First-principles data

As1 B1 C2 (Pmm2), (100)-plane biaxial strain: +2% by LDA -> D(E) averaged from about 0.2 eV below to about 0.2 eV above E_F 0.032 states/eV per atom, E(ε) − E(0) 14.04 meV per atom, average in-plane normal stress (+ tensile, − compressive) 12.24 GPa
La2RuTiO6 (Fm-3m) by LDA -> volume per atom 11.7 Å^3/atom
C1 Ca1 N2 (R-3m), under uniaxial strain of +2.4% in the [11-20] direction by GGA-PBE -> static dielectric constant ε_0 8.5
wurtzite CdSe (P6_3mc) by GGA-PBEsol -> a-axis lattice constant 4.296 Å, unit-cell edge length c 7.013 Å, density 5.672 g cm⁻³, average nearest-neighbour interatomic distance 2.629 Å, shortest interatomic distance involving Cd 2.629 Å [experimental value: a = 4.3, c = 7.007 Å (wurtzite), density = 5.655 g/cm³ (hexagonal, single crystal, 298 K)]
Co1 Ge1 W1 (P-62m), NSP calculation by LDA (VWN) (remark: doubtful: it includes the strain energy of another functional's geometry) -> energy difference ΔE relative to the calculation started from ferromagnetic (FM) order -16.32 meV per Co atom
ordered PbS0.6Te0.4 (R-3m), +1.6% biaxial (0001) strain at constant perpendicular cell length by GGA-PBEsol -> average nearest-neighbour interatomic distance 3.048 Å, distance from tellurium to the closest atom in its first coordination shell 3.220 Å, distance from tellurium to the furthest atom in its first coordination sphere 3.223 Å
Ba1 Fe1 La1 O6 Ti1 (F-43m) by GGA-PBEsol (remark: doubtful) -> formation energy -2.83 eV per atom
S4 Sn1 V1 (P3m1), +1% biaxial (0001) strain at constant perpendicular cell length by LDA -> magnetic moment 0.17 μB per atom